With HISS, we obtain for AgBPt2 [R3m] a computed VBM–CBM gap of 0.0 eV.
Calculations on the (010) surface plane of HKO [P21/c] (7.9-Å-thick slab) with DFT (r2SCAN) yield a computed VBM–CBM gap of 3.5 eV.
With DFT (PBEsol), we obtain for Ag12GaSn3 [P4/mmm] an electronic density of states near the Fermi level (within about 0.4 eV) of 0.297 states/eV per atom.
Calculations on Zn substituting for Ga in CuCd2GaS4 [Cm] (1 in 4) with DFT (PBEsol) yield a substitution energy of 0.2 eV.
Calculations on the (10-10) surface plane of CrPPd [P-62m] (5.5-Å-thick slab) with DFT (r2SCAN) yield a work function of 4.3 eV.
With hybrid DFT (HSE06), we obtain for the (100) surface plane of CaI4Tl2 [C2/m] (13.0-Å-thick slab) (remark: doubtful: the cells may differ in a second way, such as a distortion that only some of them made, so their differences needn't come from the stated change) an ionization potential of 6.4 eV.
Calculations on a (100) slab of Au7Pd5 (film thickness ca. 13 Å, Miller–Bravais indices {10-12} in the hexagonal parent, Ni substitution at the outermost Au positions) with HISS yield a computed VBM–CBM gap of 0.0 eV.
Calculations on CuMg2Y2 [C2/c] with DFT (r2SCAN) yield a unit-cell parameter a of 8.469 Å, a lattice constant b of 13.64 Å and a c of 5.515 Å.
With DFT (PBEsol), we obtain for CrFePt6 [P4/mmm] a magnetization M of 0.9 μB per atom.
Calculations on neutral V_C (site 1 of 5) in C5Si7 [Pm] (supercell size: 48 atoms, chemical potential limit: Si-rich) with PET-OMat-S (machine-learned potential) yield a defect formation energy of 1.7 eV.
With DFT (PBEsol), we obtain for V substituting for Te in Fr4TeO5 [I4] (1 in 4) (remark: doubtful: the cell isn't fully relaxed) a substitution energy of -3.3 eV.
Calculations on the (001) surface plane of FeNb8 [Fmmm] (20.5-Å-thick slab) with DFT (PBEsol) yield a computed VBM–CBM gap of 0.0 eV.
Calculations on La_Ba (14-fold site) in Ba5Bi3 [P63/mcm] (site fraction 1/20) with hybrid DFT (HSE06) (remark: doubtful: it includes the strain energy of another functional's geometry) yield a substitution energy of 0.7 eV.
Calculations on CoCrV4 [P4/mmm] with DFT (PBEsol) yield a C33 of 361.2 GPa, a C44 of 55.58 GPa, a νH of 0.364, a polycrystalline P-wave velocity of 6.667 km/s, a polycrystalline transverse sound velocity of 3.086 km/s and an elastic-constant Debye temperature TD of 451.3 K.
With DFT (r2SCAN), we obtain for the (001) surface of HfCoSi [Pnma] (14.0 Å film) a surface energy of 2.9 J/m^2.
Calculations on substitutional vanadium on the Ti site (site 3 of 3) in Al2C2CrTi3 [P3m1] (site fraction 1/12) with DFT (r2SCAN) yield a unit-cell parameter a of 2.987 Å, a c of 13.35 Å, an average of the 3 shortest interatomic distances from the doping site of 2.020 Å and a lattice volume change on a per-atom basis of -1.038 %.
With DFT (r2SCAN), we obtain for Ti_Al (site 6 of 6) in Al6As5Sb [P3m1] (site fraction 1/24) a total magnetic moment per cell of 1 Bohr magnetons and a max. atomic spin moment ms of 0.785 Bohr magnetons.
With DFT (PBEsol), we obtain for BaMg2N2O8 [P-3] a conduction-band effective mass of 0.57 m₀.
Calculations on Er_Y (14-fold site) in NiY8 [P-62m] (6.25% Er doping) with DFT (r2SCAN) (remark: doubtful) yield a total magnetic moment per cell of 3.537 Bohr magnetons.
In the lab, undoped Te (trigonal) shows a band gap of 0.32 eV (low (cryogenic) temperature). With hybrid DFT (HSE06), we obtain for Sb_Te (site 2 of 4) in tellurium (Te) [P212121] (site fraction 1/32) a computed widest DOS gap near the Fermi level EF of 0.928 eV and a computed occupied-unoccupied gap of 0.000 eV.
With DFT (PBEsol), we obtain for the (10-10) surface plane of As2GaIn2Sb [P-3m1] (6.8-Å-thick slab) (remark: doubtful) an electronic density of states near the Fermi level (within about 0.2 eV) of 0.438 states/eV per atom.
With hybrid DFT (HSE06), we obtain for a (100) film of Au4Cu5Zn (about 13 Å thick (on the ordered crystal's own axes), with Ag for the outermost Au) a computed VBM–CBM gap of 0.0 eV.
With PBEsol+D3(BJ), we obtain for the (11-20) surface plane of In2Mg7 [P-31m] (8.3-Å-thick slab) (remark: doubtful: it includes the strain energy of another functional's geometry) a surface energy of 1.0 J/m^2.
Calculations on Te_I (next to 5 Na and 1 Tl) in I4Na3Tl [Cmmm] (12.5% Te doping) with DD-r2SCANH yield a computed widest DOS gap near the Fermi level EF of 2.296 eV, a computed occupied-unoccupied gap of 1.805 eV, a total magnetic moment per cell of 1 Bohr magnetons and a max. atomic spin moment ms of 0.449 Bohr magnetons.
Calculations on the (100) surface of MgZnSe2 [Pmn21] (8.2 Å film) with vdW-DF-cx yield a surface energy of 0.6 J/m^2.
Calculations on the (110) surface plane of RuSn4 [Ccce] (5.5-Å-thick slab) with hybrid DFT (HSE06) yield an electronic density of states near the Fermi level (within about 0.2 eV) of 0.396 states/eV per atom.
With r2SCAN+D3(BJ), we obtain for neutral O_i in As3NbP3Ta5 [P3m1] (36-atom cell, μi = μi(pure element)) a defect formation energy of -2.3 eV.
With PBEsol+DMFT, we obtain for I4MoOTl [C2] (remark: not the ground state) a largest paramagnetic-state d-shell local moment at long times of 0.917 Bohr magnetons and a largest equal-time local magnetic moment of any d shell of 1.794 Bohr magnetons.
Calculations on Fe_Cr in Cr4KO8 [I4/m] (25% Fe doping) with DFT (r2SCAN) (remark: doubtful: the run may have ended in a false, metastable or unconverged electronic or spin state) yield a total magnetic moment per cell of 9 Bohr magnetons and a max. atomic spin moment ms of 2.151 Bohr magnetons.
With SCAN, we obtain for neutral Mo_Ir (next to 12 Ir) in Ir7Mo [Fm-3m] (32 atoms per supercell) an electronic density of states near the Fermi level (within about 0.4 eV) of 0.744 states/eV per atom.
Calculations on the (010) surface plane of C4MoSi3 [Cm] (7.7-Å-thick slab) with DFT (PBEsol) yield a surface energy of 2.2 J/m^2.
Calculations on Cl5F3H4Na4 [Cm] with DFT (r2SCAN) yield a formation energy from the elements of -1.7 eV atom⁻¹.